Calculated properties

Within rVV10, MoNbS4 (Pmmn) is found to have a heat of formation of -1.06 eV atom⁻¹. Heusler ZrCo2Sn (Fm-3m) was studied in LDA (remark: doubtful: it includes the strain energy of another functional's geometry), where its heat of formation equals -0.40 eV atom⁻¹. Rb2Ag2SnSe4 (rubidium silver tin selenide) (C222, no. 21) was studied in HSE06, where its atomic volume equals 32.7 Å^3/atom. magnesium sulphide (P3m1, no. 156) was studied in evGW0@r2SCAN, where its theoretical band gap Eg equals 5.47 eV.